Calculated properties

Task: estimate the HSE06 on r2SCAN geometries result for substitutional B on the Si site at a perfect 60° dislocation in elemental silicon (space group Fd-3m) (Burgers vector 1/2⟨110⟩, line along ⟨110⟩, glide plane (111), core structure: glide set, with a 5/7 ring and its core atoms paired along the line, one defect per 15.4 Å of line) (remark: the same calculation in r2SCAN missed its lab check).
Answer: Eb to the dislocation (q = -1, Eb > 0 attractive) 0.56 eV